Calculated properties

compound & space group & method & result \\
\hline
ZrGa3SiTe & P4/nmm & r2SCAN & density 6.16 g/cm³; energy above competing phases 164 meV/atom; cohesive energy 3.85 eV/atom; states at Fermi level 0.29 per eV per atom \\
Cu₂SrO₃ & Pmmm & rev-vdW-DF2 & calculated band gap 0.00 eV \\